DFT results

| Crystal | Space group | System | Theory | Remark | Result |
|---|---|---|---|---|---|
| AgTlSe2 | R-3m | - | PBEsol+D3(BJ) | - | formation energy from the elements -0.14 eV/atom |
| Ag2Zn3 | P-3m1 | - | DFT (r2SCAN) | - | average DOS within approximately ±0.2 eV of the Fermi level 0.337 states/eV per atom |
| MgZn3O4 | Pmmm | - | DFT (LDA) | doubtful: it includes the strain energy of another functional's geometry | formation energy from the elements -2.10 eV/atom |
| PtCu2 | I4/mmm | - | optB88-vdW | - | average DOS within approximately ±0.2 eV of the Fermi level 0.372 states/eV per atom; Fermi velocity averaged over the Fermi surface 7.869 10⁵ m/s |
| Cu2HgGeTeS2Se | Cm | - | DFT (LDA) | doubtful: it includes the strain energy of another functional's geometry | formation energy from the elements -0.24 eV/atom |
| VPd7 | I4/mmm | +1% [110] uniaxial strain | DFT (r2SCAN) | without LO-TO splitting | top zone-centre optical mode 229 cm⁻¹ |
| beta-BeO | - | +2% [110] uniaxial strain | Tersoff (force field) | - | lowest optical-branch frequency at the BZ center (negative for an imaginary mode) 212.2 cm⁻¹ |
| NaK3TiS4 | P-43m | - | DFT (r2SCAN) | - | lowest optical-branch frequency at the BZ center (negative for an imaginary mode) -70.45 cm⁻¹; average ε_∞ 2.466; static refractive index n(0) averaged over directions 1.571; optical anisotropy Δn (n_e − n_o) 0.000 |